Computed values

Q: What does HSE06 ΔSCF on r2SCAN geometries give for the (Y_La–F_O) defect complex in A-type lanthana (charge +1, on the O site with 6 La at 2.73 Å, atom: Y with 6 O at 2.20 to 2.58 Å and 1 F at 2.86 Å, part of the defect) (remark: such values missed their lab check, which had only other elements)?
A: The core-level Y 3d binding-energy shift (relative to Y on La's site at charge 0) is 0.11 eV.

Q: What does r2SCAN ΔSCF give for Y on Ge's site next to Y on Ge's site in alpha-quartz GeO2 (P3121) (charge 0, atom: Y with 7 O at 2.10 to 3.02 Å, part of the defect) (remark: such values missed their lab check, which had only other elements)?
A: The core-level Y 3d binding-energy shift (relative to Y on Ge's site at charge -1) is 2.03 eV, the initial-state part of the Y 3d shift (relative to Y on Ge's site at charge -1) is 2.14 eV and the final-state (screening) part of the Y 3d shift (relative to Y on Ge's site at charge -1) is -0.11 eV.

Task: estimate the r2SCAN ΔSCF result for the (Y_Al–Ge_Al) defect complex in alpha-aluminum oxide (charge +1, atom: Y with 9 O at 2.05 to 2.99 Å, part of the defect) (remark: such values missed their lab check, which had only other elements).
Answer: core-level Y 3d binding-energy shift (relative to Y on Al's site at charge 0) 0.54 eV, initial-state part of the Y 3d shift (relative to Y on Al's site at charge 0) 0.58 eV and final-state (screening) part of the Y 3d shift (relative to Y on Al's site at charge 0) -0.04 eV

Task: estimate the HSE06 ΔSCF on r2SCAN geometries result for the (Hᵢ–Y_Al) defect complex in 2H-aluminum nitride (charge -1, atom: Y with 1 H at 1.96 Å and 5 N at 2.18 to 2.92 Å, part of the defect) (remark: such values missed their lab check, which had only other elements).
Answer: core-level Y 3d binding-energy shift (relative to Y on Al's site at charge 0) -0.91 eV

Q: What does PBEsol ΔSCF on r2SCAN geometries give for the (Y_Hf–Ti_Hf) defect complex in tetragonal hafnium silicate (HfSiO₄) (I4₁/amd, no. 141) (charge -1, atom: Y with 8 O at 2.22 to 2.41 Å, part of the defect) (remark: such values missed their lab check, which had only other elements)?
A: The core-level Y 3d binding-energy shift (relative to Y on Hf's site at charge -1) is 0.04 eV.

Task: estimate the HSE06 ΔSCF on r2SCAN geometries result for the (Y_Sn–Y_Sn) defect complex in alpha-tin monoxide (charge +2, atom: Y with 5 O at 2.12 to 2.25 Å, part of the defect) (remark: such values missed their lab check, which had only other elements).
Answer: core-level Y 3d binding-energy shift (relative to Y on Sn's site at charge +1) -0.59 eV

Q: What does HSE06 ΔSCF on r2SCAN geometries give for the (V_O–Ca_Y) defect complex in C-type yttria (charge +1, on the Y site with 6 O at 2.28 Å, atom: Y with 5 O at 2.16 to 2.28 Å, 2.5 Å from the defect) (remark: such values missed their lab check, which had only other elements)?
A: The core-level Y 3d binding-energy shift (relative to the same site in the perfect crystal) is 0.50 eV and the core-level Y 3d binding-energy shift (relative to the mean over Y's sites in the perfect crystal) is 0.48 eV.

Task: estimate the r2SCAN ΔSCF result for the (Y_Zr–Ti_Zr) defect complex in monoclinic zirconium dioxide (charge -1, atom: Y with 7 O at 2.17 to 2.36 Å, part of the defect) (remark: such values missed their lab check, which had only other elements).
Answer: core-level Y 3d binding-energy shift (relative to Y on Zr's site at charge -1) 0.20 eV, initial-state part of the Y 3d shift (relative to Y on Zr's site at charge -1) 0.21 eV and final-state (screening) part of the Y 3d shift (relative to Y on Zr's site at charge -1) -0.01 eV

Task: estimate the r2SCAN ΔSCF result for the (Y_Hf–F_O) defect complex in HZO (HfZrO₄) (Pc, no. 7) (polar orthorhombic phase, Hf and Zr in alternate (001) planes, charge 0, on the O site with 2 Hf at 2.04 to 2.13 Å and 1 Zr at 2.17 Å, atom: Y with 1 F at 2.20 Å and 6 O at 2.20 to 2.33 Å, part of the defect) (remark: such values missed their lab check, which had only other elements).
Answer: core-level Y 3d binding-energy shift (relative to Y on Hf's site at charge -1) 0.43 eV, initial-state part of the Y 3d shift (relative to Y on Hf's site at charge -1) 0.39 eV and final-state (screening) part of the Y 3d shift (relative to Y on Hf's site at charge -1) 0.04 eV